vdW-DF predicts that Au₂GeHgS₄ in I-42m has a formation energy of -0.23 eV atom⁻¹. PET-MAD-S 1.6 (machine-learned potential) gives Rh4CuZnGa2 in I4mm a formation energy of -0.54 eV atom⁻¹.